Calculated properties

r²SCAN run on NaPbSb (F-43m) finished: formation energy = -0.27 eV/atom
MACE-MPA-0 (machine-learned potential) run on lanthanum copper oxysulfide (Cmme) finished: formation energy = -2.12 eV/atom